DFT results

tetragonal Al<sub>3</sub>Cu<sub>2</sub>Ni<sub>2</sub> [I4mm] / DFT-PBEsol / electronic DOS in a window of about ±0.4 eV centered on the Fermi energy 0.350 states/eV per atom
tetragonal Al<sub>5</sub>Sc<sub>4</sub>Mg [P4/mmm] / DFT-PBEsol / enthalpy of formation -0.36 eV atom⁻¹
trigonal FeRuSrO<sub>6</sub> [P312], Os<sub>Fe</sub>, substituted fraction x = 1/6 / DFT (r2SCAN) / maximum local spin moment 2.439 μB
ordered LiAlSe0.5S1.5 [C2] / revTPSS / electron effective mass 0.42 m₀
rhombohedral ordered Mg<sub>0.25</sub>Cd<sub>0.75</sub>Se<sub>0.25</sub>Te<sub>0.75</sub> [R3m], V<sub>Te</sub><sup>0</sup> (site 2 of 3), 32-site supercell, all Δμ = 0 relative to the elemental phases / hybrid DFT (HSE06) (remark: doubtful: it includes the strain energy of another functional's geometry) / formation enthalpy 2.82 eV
hexagonal AlV<sub>2</sub>N (11-20) surface [P6<sub>3</sub>/mmc], film thickness 5.7 Å / hybrid DFT (HSE06) (remark: doubtful: it includes the strain energy of another functional's geometry) / surface energy σ 2.43 J/m^2
rhombohedral Sn<sub>2</sub>Te<sub>3</sub> [R-3m], P<sub>Te</sub> (3-fold site), substituted fraction x = 1/21 / PET-OMAD-S (machine-learned potential) (remark: doubtful: it includes the strain energy of another functional's geometry) / substitution energy 0.82 eV
cubic ZnAuLaCa [F-43m] / mBEEF / electronic DOS in a window of about ±0.4 eV centered on the Fermi energy 0.656 states/eV per atom
trigonal Y<sub>3</sub>PTe<sub>2</sub> [P-3m1] / DFT (LDA) / electronic DOS in a window of about ±0.2 eV centered on the Fermi energy 0.469 states/eV per atom
cubic GaIrTiMg (110) surface [F-43m], film thickness 6.6 Å / DFT (r2SCAN) / workfunction 4.08 eV
trigonal Zn<sub>2</sub>YbAs<sub>2</sub> [P-3m1], V<sub>Yb</sub><sup>0</sup>, 30-site supercell, all Δμ = 0 relative to the elemental phases / vdW-DF-cx (remark: doubtful: it includes the strain energy of another functional's geometry) / formation enthalpy 4.26 eV
monoclinic Al<sub>2</sub>GaCa<sub>2</sub> [C2/m] / DFT-PBEsol / enthalpy of formation -0.35 eV atom⁻¹
hexagonal GaSc<sub>3</sub>O [P6<sub>3</sub>/mmc] / vdW-DF3-opt2 / electronic DOS in a window of about ±0.4 eV centered on the Fermi energy 0.808 states/eV per atom
monoclinic V<sub>3</sub>Ti<sub>2</sub>C<sub>4</sub> (001) surface [C2/m], film thickness 19.0 Å / DFT-PBEsol / electronic DOS in a window of about ±0.2 eV centered on the Fermi energy 0.561 states/eV per atom
tetragonal AuRh<sub>2</sub>Hf<sub>2</sub> (100) surface [P4/mbm], film thickness 7.4 Å / HLE17 (remark: doubtful) / electronic DOS in a window of about ±0.2 eV centered on the Fermi energy 0.686 states/eV per atom
Ra2ZnBi2 [Ibam] / DFT-PBEsol / B<sub>0</sub> 30 GPa
tetragonal AuNi<sub>8</sub> [I4/mmm], Au<sub>Ni</sub><sup>0</sup> (next to 2 Au and 10 Ni), 27-site supercell / DFT-PBEsol / electronic DOS in a window of about ±0.4 eV centered on the Fermi energy 1.493 states/eV per atom / spin polarization near the Fermi level -61.19 % / total spin moment per cell 12.82 μB / maximum local spin moment 0.618 μB
TlGeVCl6 [P312], neutral V interstitial, 27-atom cell / r2SCAN+rVV10 / total spin moment per cell 11 μB / maximum local spin moment 2.442 μB
CaPt2 [P63/mmc], (10-10) surface, 9.3 Å film / DFT-PBEsol / surface energy σ 1.44 J/m^2
cubic Na<sub>2</sub>KP (110) surface [Fm-3m], film thickness 7.6 Å / vdW-DF-cx / ionisation energy 3.18 eV
monoclinic ordered TiSe<sub>0.5</sub>S<sub>2.5</sub> [Pm] / r2SCAN+D3(BJ) / ΔE<sub>mix</sub> vs. P21/m TiS<sub>3</sub> and P21/m TiSe<sub>3</sub> 3.684 meV per atom
BaAsF [Cmcm] / SevenNet-l3i5 (machine-learned potential) / enthalpy of formation -2.31 eV atom⁻¹
Au2Sn3 [P63/mmc] / DFT (r2SCAN) / cell length a 4.606 Å / unit-cell edge length c 13.24 Å
trigonal Cu<sub>2</sub>MgBaSi<sub>2</sub> [P-3m1], Zn<sub>Cu</sub>, dopant: Zn, 5.56% / hybrid DFT (HSE06) / electronic DOS in a window of about ±0.4 eV centered on the Fermi energy 0.385 states/eV per atom